| Crystal | Symmetry | System | Theory | Remark | Specific surface energy [J/m^2] | observed |
|---|---|---|---|---|---|---|
| rhombohedral KBiO3 (11-20) surface | R-3c | 6.0 Å film | PET-OMat-S (machine-learned potential) | - | 0.5 | - |
| L12 Fe3Pt (111) surface | Pm-3m | 4.3 Å film | EAM (force field) | - | 2.1 | - |
| MnP-type IrSi (100) surface | - | 8.3 Å film | PBEsol | - | 2.8 | - |
| Ba3Cd2Sb4 | C2/m | (010) surface, 7.4 Å film | PBE | - | 0.5 | - |
| monoclinic LiAgF4 (001) surface | P2_1/c | 4.0 Å film | PBEsol | - | 0.2 | - |
| hexagonal NbSiC2 (10-10) surface | P6_3mc | 8.2 Å film | PBEsol | doubtful: it includes the strain energy of another functional's geometry | 1.8 | - |
| trigonal Zn4S3Se (11-20) surface | P3m1 | 7.6 Å film | PBE+D3 | doubtful: it includes the strain energy of another functional's geometry | 0.6 | - |
| beta-WSi2 (0001) surface | - | 6.6 Å film | PBE | doubtful: it includes the strain energy of another functional's geometry | 2.0 | - |
| tetragonal NbCrC (100) surface | P4/nmm | 7.7 Å film | r2SCAN | doubtful: it includes the strain energy of another functional's geometry | 3.4 | - |
| wurtzite ZnSe (10-10) surface | - | 13.8 Å film | LDA | - | 0.5 | ZnSe (F-43m): surface energy 0.6 J/m² ((110) face, fracture energy, fracture experiments) |
| w-BN | P63mc | (11-20) surface, 7.6 Å film | MACE-MPA-0 (machine-learned potential) | - | 2.8 | - |
| rhombohedral perovskite BiAlO3 (11-20) surface | - | 8.0 Å film | PBEsol | - | 1.3 | - |
| PdNiB | Pmn21 | (100) surface, 6.1 Å film | PBE | - | 2.0 | - |
| hexagonal LaY (11-20) surface | P-6m2 | 7.1 Å film | vdW-DF-C09 | doubtful: it includes the strain energy of another functional's geometry | 1.2 | - |
| rock-salt SnAs (110) surface | Fm-3m | 8.1 Å film | PBEsol | - | 0.6 | - |
| ZrTiVN3 | P3m1 | (11-20) surface, 7.6 Å film | MACE-MPA-0 (machine-learned potential) | - | 2.0 | - |
| orthorhombic PtNiSi2 (010) surface | Pmc2_1 | 17.2 Å film | PBE | doubtful: it includes the strain energy of another functional's geometry | 2.1 | - |
| monoclinic ZrO2 | P21/c | (001) surface, 5.3 Å film | rigid-ion Morse (force field) | - | 2.2 | ZrO2 (monoclinic, P21/c): mean surface energy 1.9 J/m² (surface enthalpy, derived from experimental data) |
| tetragonal SrYCoO4 (100) surface | I4mm | 3.7 Å film | r2SCAN+rVV10 | doubtful: it includes the strain energy of another functional's geometry | 1.3 | - |
| cubic MgO (110) surface | Fm-3m | 14.9 Å film | PET-OMat-S (machine-learned potential) | - | 2.2 | MgO (Fm-3m): surface energy 1.2 J/m² (298 K) |
| orthorhombic TiNbSi4 (110) surface | F222 | 6.2 Å film | r2SCAN | - | 2.5 | - |
| C54 TiSi2 | Fddd | (010) surface, 6.1 Å film | LDA | - | 2.2 | - |
| Cu2InAlO4 | P-3m1 | (11-20) surface, 6.2 Å film | MACE-MPA-0 (machine-learned potential) | - | 0.6 | - |
| monoclinic HfTiO4 (010) surface | P2_1/m | 3.6 Å film | PBE | - | 0.4 | - |